Calculated properties

Si–Ge bond cleavage in SiH2(GeH3)-GeH3 (a cluster model of SiGe) by HF2⁻ in aqueous solution, 2 further explicit waters, etchant at 1 mol/L, associative path
functional: ωB97M-V/C-PCM//B3LYP-D4
remark: this method missed its lab check; no saddle was found, so a constrained structure stands in for it
ΔG‡(TS2) with respect to the separated reactants for Si–Ge bond scission at 25 °C: 70.8 kJ/mol

orthorhombic IrSi (Pnma), rhenium dopant on a silicon site (Re_Si), rich limits set by the pure elements or spontaneous vacancies, ignoring other compounds
functional: RPBE on r²SCAN geometries
remark: not checked against measurements
heat of solution of bulk rhenium at the Ir-rich limit: 1.58 eV
heat of solution of bulk rhenium at the Si-rich limit: 2.91 eV